crystal & symmetry & theory & remark & excess enthalpy over a mechanical mixture of P21/m Cu$_2$HfSe$_3$ and P21/m Cu$_2$ZrSe$_3$ [meV/atom] \\
\hline
Cu$_4$HfZrSe$_6$ & #6 & HSE06+D3(BJ) & doubtful: it includes the strain energy of another functional's geometry & 0.147 \\